Computed values

At the DFT (r2SCAN) level, orthorhombic SrAu₁₀Sn (Pmmm, orthorhombic) shows a principal component of the electric field gradient at the strontium site of 4.29 ×10²¹ V/m², an EFG asymmetry (Sr) of 0.30, a magnitude of C_Q(Sr) of 31.7 MHz, a highest pure quadrupole resonance frequency of strontium of 5.24 MHz, a principal component of the electric field gradient at the tin site of 10.0 ×10²¹ V/m² and an EFG asymmetry (Sn) of 0.50.

At the r2SCAN+U+rVV10 level, monoclinic MgV₈O₂₀ (Pm, monoclinic) shows a principal component of the electric field gradient at the magnesium site of 1.47 ×10²¹ V/m², an EFG asymmetry (Mg) of 0.64, a magnitude of C_Q(Mg) of 7.06 MHz and a highest pure quadrupole resonance frequency of magnesium of 1.98 MHz.

At the DFT (r2SCAN) level, tetragonal Sc₂GaAl₂ (P4/mbm, tetragonal) shows a principal component of the electric field gradient at the scandium site of -3.56 ×10²¹ V/m², an EFG asymmetry (Sc) of 0.37, a magnitude of C_Q(Sc) of 18.9 MHz, a highest pure quadrupole resonance frequency of scandium of 4.00 MHz, a principal component of the electric field gradient at the gallium site of 0.51 ×10²¹ V/m² and an EFG asymmetry (Ga) of 0.00.

At the DFT (r2SCAN) level, tetragonal Ca₈MgN₄ (I4/m, tetragonal) shows a density of states at the Fermi energy of 0.24 per eV per atom.

According to DFT (r2SCAN), monoclinic BaGeN (C2/m, monoclinic) has a closest N–N contact distance of 1.24 Å, a closest Ge–Ge contact distance of 2.61 Å and a nearest-neighbour Ba–N distance of 2.67 Å.

At the DFT (r2SCAN) level, tetragonal Pt₅AgZn₄ (P4/mmm, tetragonal) (remark: metallic, and in good metals electrons carry most of the heat) shows a Pugh's ductility index (B/G) of 3.01, a longitudinal sound velocity v_L of 4.23 km s⁻¹, a shear wave velocity of 2.03 km s⁻¹, a mean sound velocity v_m of 2.28 km s⁻¹, a characteristic Debye temperature Θ of 278 K and a theoretical minimum κ_L of 0.77 W/(m K).

According to r2SCAN + SOC, orthorhombic PbTcO₄Cl (Pmn2₁, orthorhombic) has a spin-splitting energy ΔE (VB) of 0.00 meV and a SOC-induced conduction-band spin splitting of 0.00 meV.

At the r2SCAN+rVV10 level, monoclinic K₂SrHfTe₄ (P2/m, monoclinic) shows a density-of-states mass of conduction electrons of 1.4 m_0, an effective DOS N_c (T = 300 K) of 4.2e+19 cm⁻³, an energy offset of the second conduction band from the first of 1.03 eV, a hole effective mass m_p* of 0.42 m_0, a density-of-states mass m_d* for holes of 0.59 m_0 and a N_v at 300 K of 1.1e+19 cm⁻³.

At the r2SCAN+rVV10 level, monoclinic C₁₀H₆N₂S₂ (C2/c, monoclinic) shows a calculated energy band gap of 1.67 eV.

At the hybrid DFT (HSE06) level, tetragonal Na₂PtH₂ (I4/mmm, tetragonal) shows a calculated E_g^SOC of 0.00 eV.

According to r2SCAN+rVV10, orthorhombic TlGeI₃ (Pnma, orthorhombic) has an incompressibility of 22 GPa.

At the r2SCAN+rVV10 level, monoclinic C₄H₈ClN (P2₁/c, monoclinic) shows a hole eff. mass (c direction) of 4.0 m_0 and a hole eff. mass (b direction) of 9.1 m_0.